CCHCCHO* → CCHCCO* + H* on Ru(10-15) / harmonic transition-state theory on RPBE//rev-vdW-DF2 / log10 of the forward rate constant in s⁻¹ (200 °C) 1.4 / log10 of the forward rate constant in s⁻¹ (300 °C) 3.4 / log10 of the forward rate constant in s⁻¹ (400 °C) 4.8 / log10 of the backward rate constant in s⁻¹ (300 °C, per site at unit coverages) 2.8